Simulation summary

Within Stillinger-Weber (force field), CdZn$_{2}$STe$_{2}$ (I$\bar{4}$m2, #119) is found to have an average volume per atom of 27 Å³ per atom.
Within HSE, Si$_{5}$C$_{2}$Ge$_{3}$ (R3m, #160) (2 GPa) is found to have a computed bandgap of 0.0 eV.
NaAg$_{2}$AuS$_{2}$ (C2/m, #12) was studied in SevenNet-l3i5 (machine-learned potential), where its ω$_{max}$(Γ) of the simulation cell equals 339.0 1/cm.
K$_{2}$MgGeTe$_{4}$ (I$\bar{4}$2m, #121) was studied in PET-OMAD-S (machine-learned potential), where its formation energy equals -0.7 eV/atom.
Cd$_{3}$ZnS$_{3}$Te (R3m, #160) was studied in BLYP, where its formation energy equals -0.7 eV/atom.
Within r²SCAN+SOC, YV$_{2}$Ga$_{2}$ (I4/mmm, #139) is found to have an average volume per atom of 18 Å³ per atom.
Within mBEEF, Ti$_{3}$MoGa$_{2}$ (P4/mmm, #123) is found to have a D(E) averaged from about 0.2 eV below to about 0.2 eV above E$_{F}$ of 0.565 states/eV per atom.
Within GW (G0W0@r²SCAN), AlSe (R-3m) is found to have a computed min. direct gap of 3.561 eV.